At the DFT (PBE) level, Na2CaOF2 in P4/mmm shows a computed Eg^dir of 2.189 eV.

According to GFN1-xTB (tight binding), Ge2Si in I4/mmm (remark: doubtful: the cell is unstable against strain in DFT) has a B0 of 43 GPa.

At the DFT (PBE) level, Mg2CdZnS4 in I-42m (+1.2% biaxial strain parallel to (001)) shows a unit-cell parameter a of 5.781 Å, a lattice constant c of 11.08 Å, a theoretical density of 3.181 g/cm^3, an average distance from each atom to its closest neighbor of 2.423 Å, a shortest Cd–neighbor distance in the first coordination shell of 2.576 Å and a longest Cd bond length in the first coordination shell of 2.576 Å.

At the rigid-ion Morse (force field) level, Sr2TiSnO6 in P4/mmm (under 2 GPa) shows an average volume per atom of 12.6 Å^3/atom.

According to rev-vdW-DF2, Al3B3N5P in Amm2 has an average volume per atom of 11.4 Å^3/atom.

At the vdW-DF-cx level, BaSrF4 in P4/nmm shows an electron effective mass m* of 0.50 m0.

At the LAK level, rock salt BaSe (under 0.5 GPa) shows a computed Eg of 2.47 eV. When BaSe (Fm-3m) at ambient pressure is measured, the band gap is 3.7 eV.

At the DFT-LDA level, AlB3N3P in P3m1 shows an average DOS within approximately ±0.2 eV of the Fermi level of 0.092 states/eV per atom.

At the DFT (PBE) level, Tl3AsSe2S in Cm (uniaxial strain ε = -0.8% along [001]) shows a longest Tl bond length in the first coordination shell of 3.516 Å and a mean transverse normal strain of 0.284 %.

At the WC level, a two-dimensional crystal of InSe (remark: without LO-TO splitting) shows a highest-frequency Γ mode without LO–TO splitting of 233 cm^-1.

According to PET-MAD-S 1.6 (machine-learned potential), HfZrN2 in P4mm (-2% biaxial strain parallel to (001)) has an energy relative to the unstrained structure of 17.56 meV/atom and an average in-plane normal stress (+ tensile, − compressive) of -12.47 GPa.

According to PET-OMat-S (machine-learned potential), Sc2Ni2SnSe in R3m has a heat of formation of -0.79 eV per atom.